First-principles data

formula & space group & case & functional & remark & density of states within about 0.4 eV of the Fermi level [states/eV per atom] \\
\hline
Au2O3Br & R-3m & on the lattice of Au2O3Cl & WC & doubtful & 0.772 \\